Simulation summary

Within LAK on r2SCAN geometries, an O atom (bonded to 4 In at 2.22 to 2.47 Å) in In-Zn-O in the amorphous phase (In:Zn at. ratio 1:2) (quenched structure 7, no defects) (remark: such values missed their lab check; a learned potential made the glass) is found to have a quadrupole coupling C_Q of ¹⁷O of -1.85 MHz.
Within DD-PBE0 on HSE06 geometries, the Sr(Zr)-Ta(Zr) associate in baddeleyite (zirconium(IV) oxide) (charge 0, spin 1/2, about C1 symmetry, nucleus: Sr with 7 O at 2.33 to 2.47 Å, part of the defect, 2.38 Å from the atom with the most spin) (remark: this charge is never the stable one) is found to have a net spin on the atom (in its Voronoi cell) of 0.017 electrons.
La substituting for Hf paired with an O vacancy at the 180° domain wall on (100) in polar orthorhombic (Pca2₁) HfO₂ (tetragonal distortion reversed and polar layers not offset, charge +1, defect at fractional (0, 0, 0) and (-0.25, -0.25, 0.25) of the non-polar parent cell, 3-coordinate O site, areal density one defect per 51 Å² of wall) was studied in PBEsol on r2SCAN+rVV10 geometries (remark: not checked against measurements; the wall slides freely from some places; the wall is held partway through a step, so it depends on the defects' spacing; uncorrected for its images' field, which can attract the wall), where its binding energy to the wall (positive if they attract) equals 1.018 eV.
ligand substitution in water (C₄H₅NO₄²⁻ + [Ce(H₂O)₈]³⁺ ⇌ [Ce(C₄H₅NO₄)(H₂O)₆]⁺ + 2 H₂O) (ligand, in any protonation state: iminodiacetate) was studied in ωB97M-V/SMD//B3LYP-D4 with 12 explicit outer waters (remark: this method missed its lab check; the method's mean absolute error on like measurements is 2.5 log units; a structure keeps a stray imaginary mode), where its log10 of the binding constant at 25 °C equals 8.9 and its standard Gibbs energy of reaction at 25 °C equals -50.6 kJ/mol.
The Al(Ge)-N(Ge) associate in diamond-cubic germanium (at the measured lattice, charge -1, spin 1/2, about Cs symmetry, nucleus: Ge with 4 Ge at 2.44 to 2.45 Å, 2.45 Å from the atom with the most spin, mean of 2 alike) was studied in HSE06 (remark: this charge is never the stable one; the isotropic part lacks core polarization), where its principal ⁷³Ge hyperfine value (smallest in size) equals -3.21 MHz, its principal ⁷³Ge hyperfine value (middle in size) equals -4.14 MHz and its principal ⁷³Ge hyperfine value (largest in size) equals -9.67 MHz.
Within binary-encounter-Bethe (BEB) theory on Hartree-Fock orbitals with an ωB97M-V threshold, gaseous Se(NHMe)(NEtMe) (name: (ethylmethylamido)(methylamido)selenium) (remark: this method missed its lab check) is found to have a peak total electron-impact ionization cross section of 19.5 Å².
Substitutional As on the Ga site at the P-core undissociated 60° dislocation in gallium monophosphide (F4̄3m, cubic) (Burgers vector 1/2⟨110⟩, line along ⟨110⟩, glide plane (111), core structure: glide set, with a 5/7 ring and a single period, one defect per 15.4 Å of line) was studied in r²SCAN (remark: this method missed its lab check in Si), where its binding energy to the dislocation (positive if they attract, Fermi level 0.38 eV above the valence band) equals 1.36 eV and its binding energy to the dislocation (positive if they attract, Fermi level 1.11 eV above the valence band) equals 1.17 eV.
The reaction Si-Si + NH3 → Si-NH2 + H-Si of one molecule with one Si-Si bond in silicon-rich hydrogenated amorphous silicon nitride (SiN:H) with 13% H (modelled as Si52N56H16) (at one 2.36 Å bond picked as typical, with the attacked Si bonded to 1 H, 2 N and 1 Si, and the leaving Si to 3 N and 1 Si at angles of 104°, 107° and 116° to the bond) was studied in PBE0-D3(BJ) on r2SCAN+rVV10 geometries (remark: the same calculation in r2SCAN+rVV10 missed its lab check on reaction energies; the glass is a bond-switching model), where its reaction energy (from the free gas and the empty glass, negative if favourable) equals 0.38 eV.
A Kᵢ center in alpha-quartz silicon(IV) oxide (charge 0, spin 1/2, about C1 symmetry, nucleus: O with 2 Si at 1.61 to 1.74 Å and 1 K at 2.40 Å, 1.74 Å from the atom with the most spin) was studied in HSE06 (remark: this charge is never the stable one), where its net p spin on the atom (in its PAW sphere) equals 0.010 electrons.
A Ga atom (bonded to 5 O; 3.65 Å from the defect) at interstitial H (charge -1; as H on metal; nearest metals In at 1.8 Å, In at 2.1 Å, Ga at 2.7 Å, In at 3.2 Å and Ga at 3.4 Å) in In-Ga-O in the amorphous phase (In:Ga at. ratio 1:1) was studied in LAK on r2SCAN geometries (remark: such values missed their lab check; a learned potential made the glass; usually not the lowest form at this charge; includes a lasting rearrangement of the glass), where its quadrupole coupling C_Q of ⁷¹Ga equals -11.1 MHz.
Within HSE06 ΔSCF on r2SCAN geometries, a Ga atom (neighbours O at 1.79, 1.83, 1.90 and 1.93 Å; nearest metal Ga at 2.91 Å) in amorphous Ga-Zn oxide (Ga:Zn = 1:1) (defect-free, quenched sample 4) (remark: not checked against measurements; a learned potential made the glass) is found to have a core-level Ga 2p binding-energy shift (relative to its element's mean in the defect-free film) of -0.02 eV.
the reaction Pt(CH3)2(cod)(g) + 45/4 O2(g) → Pt(s) + 10 CO2(g) + 13/2 H2(g) + 5/2 H2O(g) (cod: 1,5-cyclooctadiene) was studied in r2SCAN+rVV10//rev-vdW-DF2 (remark: this method missed its lab check, putting depositions too far uphill), where its electronic reaction energy equals -43.68 eV, its reaction free energy with each gas at 1 bar (200 °C) equals -48.42 eV, its reaction free energy with each gas at 1 bar (300 °C) equals -49.21 eV and its reaction free energy with each gas at 1 bar (400 °C) equals -50.03 eV.
Within rev-vdW-DF2, ScCp3 adsorbed on Al/Sc-terminated Al3Sc(111) precovered with 10.3 Sc per nm² (slab area 2.03 × 10⁻¹⁴ cm² per cell) (remark: an adsorbed state may be short-lived; it may split as it lands) is found to have a longest C-H bond length within the adsorbate of 1.23 Å.
the reaction Al(hfac)Cl2* → Al(hfac)Cl* + Cl* on Al/Cu-terminated θ-CuAl2(101) (hfac: hexafluoroacetylacetonate) was studied in harmonic transition-state theory on r2SCAN+rVV10//rev-vdW-DF2 (remark: the same calculation in rev-vdW-DF2 missed its lab check on barriers; an earlier saddle may be higher), where its log10 of the backward rate constant in s⁻¹ (300 °C, per site at unit coverages) equals 5.1 and its log10 of the reaction probability per collision from the gas (300 °C) equals 0.0.
The band of the symmetric C-H stretch of CH3 bonded to N (mixed with the antisymmetric C-H stretch of CH3 bonded to N; 8 modes per cell) at the reacting site after the step Hf(NMe2)4 → Hf(NMe2)3* + NMe2* on clean (111) surface of aluminum (computational cell 1.1 nm² in area) was studied in r2SCAN+rVV10 (remark: such values missed their lab check in r2SCAN+rVV10; the product may have lower forms), where its harmonic wavenumber of the band's lowest mode equals 2894 cm-1 and its harmonic wavenumber of the band's highest mode equals 2964 cm-1.
The reaction Si-O + H2S → Si-SH + H-O of one molecule with one Si-O bond in glassy phosphosilicate network of composition Si₃₂P₄O₇₄ with 0.125 P atoms per Si (a single 1.63 Å bond, picked for its low product energy, between the attacked Si (bound to 4 O) and the leaving O (bound to 2 Si, bond angle 137°)) was studied in transition-state theory on r2SCAN+rVV10 (remark: not checked against measurements; the glass is a bond-switching model; no tunnelling or back reaction), where its log10 of the prefactor in s⁻¹ (including the zero-point term, 25 °C) equals 10.8, its log10 of the rate constant in s⁻¹ (once the molecule is beside the bond, 400 °C) equals -13.4, its log10 of the rate per bond in s⁻¹ (in equilibrium with the gas at 1 bar, 400 °C) equals -16.1, its log10 of the prefactor in s⁻¹ (including the zero-point term, 400 °C) equals 10.3, its log10 of the rate constant in s⁻¹ (once the molecule is beside the bond, 900 °C) equals -3.4 and its log10 of the rate per bond in s⁻¹ (in equilibrium with the gas at 1 bar, 900 °C) equals -7.1.